{"formula": "alpha-Al2O3", "sg": "R-3c", "case": "interstitial Ni, charge +1, spin 1/2, about Ci symmetry, nucleus: Al with 6 O at 1.84 to 2.01 Å and 1 Ni at 2.18 Å, 2.18 Å from the atom with the most spin, mean of 2 alike", "xc": "DD-PBE0 on HSE06 geometries", "remark": "the isotropic part lacks core polarization", "isotropic hyperfine parameter a for ²⁷Al [MHz]": -15.8, "b(²⁷Al) = (A_∥ − A_iso)/2 [MHz]": 0.91}
{"formula": "AlN (aluminum nitride)", "case": "cobalt substitutional on aluminum (Co_Al), charge -1, spin 3/2, about C3v symmetry, nucleus: Al with 4 N at 1.84 to 1.91 Å, 3.11 Å from the atom with the most spin, mean of 6 alike", "xc": "DD-PBE0 on HSE06 geometries", "remark": "the isotropic part lacks core polarization", "isotropic hyperfine parameter a for ²⁷Al [MHz]": 1.14, "b(²⁷Al) = (A_∥ − A_iso)/2 [MHz]": 0.56}